Calculated properties

formula & space group & theory & elastic shear modulus [GPa] & modulus of elasticity [GPa] \\
\hline
MnMo$_{3}$Nb$_{8}$O$_{32}$ & P1 & r2SCAN & 52 & 137 \\